Calculated properties

## yttrium bismuth telluride Y₂BiTe in R3̄m, (112̄0) surface, 6.6 Å thick
r2SCAN results
density of electronic states g(E) within roughly 0.2 eV on either side of the Fermi level: 0.391 states/eV per atom

## NiTe₂V₂O₁₀ in P1̄, neutral O vacancy (next to 1 Te and 2 V), 30 atoms/cell
r2SCAN results
calculated widest DOS gap near the Fermi level EF: 1.191 eV
calculated energy gap between occupied and unoccupied states: 1.191 eV

## CuTiGe in I4/mmm, Al substituting for Ge, 1 in 18
HSE06 results
ΔE_sub: 0.9 eV

## strontium magnesium silicide SrMgSi in Pnma, (100) surface, 15.5 Å thick
r2SCAN results
E_vac − E_VBM: 4.3 eV

## BaCu4As2 in R-3m, (10-10) surface, 4.8 Å film
HSE06 results
calculated energy band gap: 0.0 eV

## hafnium phosphide Hf₃P in Cmcm, (010) surface, 15.4 Å thick
r2SCAN results
work function Φ: 4.0 eV

## Sc2CoSi2 in P4/mbm
PBEsol results
remark: doubtful: the cell is unstable against strain in DFT
C11: -1199 GPa
C12: 1521 GPa
C13: 81.39 GPa
C33: 235.3 GPa
C44: 97.52 GPa

## yttrium scandium arsenide YScAs in P4/nmm, (101) surface, 3.6 Å thick
r2SCAN results
density of electronic states g(E) within roughly 0.2 eV on either side of the Fermi level: 1.307 states/eV per atom

## hafnium tantalum vanadium carbide Hf₂Ta₃VC₆ in C2/m, (100) surface, 4.7 Å thick
PBEsol results
surface formation energy: 3.8 J/m^2

## CuHgCo2S4 in P2/m
BEEF-vdW results
calculated energy band gap: 0.0 eV

## SrPd2Bi in Pna21
PET-OMAD-S (machine-learned potential) results
Hill shear modulus: 22.08 GPa
aggregate Young's modulus Y (VRH): 60.24 GPa
Hill-averaged Poisson ratio: 0.364
vL (polycrystal): 3.351 km s⁻¹
transverse sound velocity vt of the polycrystalline aggregate: 1.548 km s⁻¹
elastic-constant Debye temperature TD: 182.7 K

## Mg₄SiGeO₈ in P3m1
LDA results
electron band mass: 0.43 m_0

## magnesium cadmium zinc selenide MgCdZnSe₃ in Imm2
SCAN+rVV10 results
harmonic mean of the directional hole effective masses: 0.370 m_0

## PtAg₃ intermetallic, (010) thin film, ~8 Å slab cut parallel to the {110} planes of the cubic parent structure
PBEsol results
remark: doubtful
density of electronic states g(E) within roughly 0.2 eV on either side of the Fermi level: 0.287 states/eV per atom

## ScZrN in P3m1, C substituting for N, 1 in 9
PBEsol results
density of electronic states g(E) within roughly 0.4 eV on either side of the Fermi level: 0.760 states/eV per atom

## D03 Cu₃Al, Bi incorporated on the Al sublattice, Bi doping level: 12.5%
r2SCAN results
density of electronic states g(E) within roughly 0.4 eV on either side of the Fermi level: 0.268 states/eV per atom

## scandium hafnium nitride ScHfN in P3m1
r2SCAN results
mean atomic volume: 16 A^3/atom

## HfRuCoAl intermetallic in F4̄3m, Sn incorporated on the Al sublattice, substitution level 1/8
HSE06 results
density of electronic states g(E) within roughly 0.4 eV on either side of the Fermi level: 0.288 states/eV per atom

## PtZn₃ intermetallic in Pm3̄m, Mn incorporated on the Pt sublattice, substitution level 1/8
r2SCAN results
density of electronic states g(E) within roughly 0.4 eV on either side of the Fermi level: 0.273 states/eV per atom
near-EF spin polarization: -1.51 %
net magnetic moment of the simulation cell (spin only): 3.51 μB
maximum atom-resolved spin moment: 3.755 μB

## Pt₅S₂Se₃Te₅ in P3m1, neutral Se antisite on the Pt site (site 2 of 5), relative to the pure elements, supercell of 60 atoms
MS-PBEl results
remark: doubtful: it includes the strain energy of another functional's geometry
E_f: 1.9 eV

## La3Rh2PtSn3 in P31m, neutral Sn-on-Rh antisite, 27-atom cell, from the pure elements
AM05 results
remark: doubtful: it includes the strain energy of another functional's geometry
E_f: 0.5 eV

## YScAgIn intermetallic in F4̄3m
HSEsol results
density of electronic states g(E) within roughly 0.4 eV on either side of the Fermi level: 0.531 states/eV per atom

## manganese titanium sulfide Mn₂TiS₄ in Cm
PBEsol+DMFT results
maximum PM-phase persistent d-shell moment: 2.257 μB
maximum instantaneous local moment of a d shell: 2.761 μB

## PbGa2O4 in Fd-3m
SCAN results
calculated energy band gap: 2.4 eV

## scandium niobium silicide Sc₂NbSi₂ in P4/mbm, W incorporated on the Nb sublattice, substitution level 1/6
PBEsol results
density of electronic states g(E) within roughly 0.4 eV on either side of the Fermi level: 0.756 states/eV per atom

## Ba₃Ag₂ intermetallic in R3̄, Ca incorporated on the Ba sublattice (14-fold site), substitution level 1/18
r2SCAN results
ΔE_sub: -0.1 eV

## In3P2As in Pmn21, (100) surface, 8.4 Å film
MACE-MPA-0 (machine-learned potential) results
surface formation energy: 0.5 J/m^2

## Ga₃B₂P₃Sb₂ (112̄0) in R3m, 5.6 Å thick
r²SCAN+SOC results
remark: doubtful: it includes the strain energy of another functional's geometry
surface formation energy: 0.6 J/m^2

## lithium strontium selenide Li₂SrSe₂ in P3̄m1, (112̄0) surface, 6.4 Å thick
LDA results
CBM depth below vacuum: 2.7 eV

## iron cobalt germanide Fe₅CoGe₆ in P2/m
HISS results
density of electronic states g(E) within roughly 0.4 eV on either side of the Fermi level: 0.242 states/eV per atom
near-EF spin polarization: 1.05 %
maximum atom-resolved spin moment: 2.851 μB

## La2Pd2Cu in C2/m, Zn substituting for Cu, 1 in 6
PBEsol results
density of electronic states g(E) within roughly 0.4 eV on either side of the Fermi level: 0.741 states/eV per atom

## SrTeO₄ in C2/c
SevenNet-0 (machine-learned potential) results
formation energy: -1.8 eV/atom